Calculated properties

[r²SCAN] In at the Σ11 (332)[1-10] STGB in bcc Mo, solute concentration at the boundary of 1 atom/0.93 nm² (remark: this method missed its lab check): segregation energy from a substitutional site in bulk Mo (negative if bound) (most stable site) = -0.74 eV